Computed values

HSE06-D3(BJ)//r²SCAN+rVV10 with a CCSD(T) cluster correction predicts that the etch step (*O)3GeF + HF(g) + H2O(g) → (*O)2GeF2 + *OH + H2O(g) (HF breaking the Ge-O back bond, with H2O as the proton's relay; Ge in place of the reacting Si atom) on α-cristobalite SiO2(101) with 4.9 single silanols per nm² (1.63 nm² cell) (remark: not checked against measurements) has an E_coads (both molecules before reaction, negative when bound) of -1.20 eV and an E(adsorbed products) − E(separated reactants) of -0.34 eV.